Computed values

Zr3Ni4Ge2Si2 (Immm)
functional: r2SCAN
permittivity at 633 nm (ε1): 8.9
permittivity at 633 nm (ε2): 19

Nb6PtGa (I4/mmm)
functional: r2SCAN
permittivity at 633 nm (ε1): -4.6
permittivity at 633 nm (ε2): 28

Sr2Pt3AuSi4 (P-4m2)
functional: r2SCAN
permittivity at 633 nm (ε1): -8.8
permittivity at 633 nm (ε2): 12

SrMg4Ga (Cmcm)
functional: r2SCAN
permittivity at 633 nm (ε1): -7.7
permittivity at 633 nm (ε2): 26

TiTaCr (Imma)
functional: r2SCAN
permittivity at 633 nm (ε1): -3.8
permittivity at 633 nm (ε2): 31

YAlB4 (Cmmm)
functional: r2SCAN
permittivity at 633 nm (ε1): 0.86
permittivity at 633 nm (ε2): 10

Sr2Cu3Ga5 (Ibam)
functional: r2SCAN
permittivity at 633 nm (ε1): -13
permittivity at 633 nm (ε2): 17

BaLaPt8B2 (P6/mmm)
functional: r2SCAN
permittivity at 633 nm (ε1): -1.8
permittivity at 633 nm (ε2): 24

BaRuAl4 (Pmma)
functional: r2SCAN
permittivity at 633 nm (ε1): 3.6
permittivity at 633 nm (ε2): 14

LuAsSe (Pnma)
functional: r2SCAN
permittivity at 633 nm (ε1): 1.4
permittivity at 633 nm (ε2): 13

Y2RhZn (P4/mmm)
functional: r2SCAN
permittivity at 633 nm (ε1): -3.1
permittivity at 633 nm (ε2): 12

Ta4Nb4Pd (I4/mmm)
functional: r2SCAN
permittivity at 633 nm (ε1): -9.1
permittivity at 633 nm (ε2): 24

TaPt8Al2 (C2/m)
functional: r2SCAN
permittivity at 633 nm (ε1): 6.2
permittivity at 633 nm (ε2): 27

HfPd7P2 (I4/mmm)
functional: r2SCAN
permittivity at 633 nm (ε1): 6.7
permittivity at 633 nm (ε2): 26

HfRuZn11 (C2/m)
functional: r2SCAN
permittivity at 633 nm (ε1): -1.9
permittivity at 633 nm (ε2): 23

Pd8Sn2Bi (C2/m)
functional: r2SCAN
permittivity at 633 nm (ε1): -4.9
permittivity at 633 nm (ε2): 15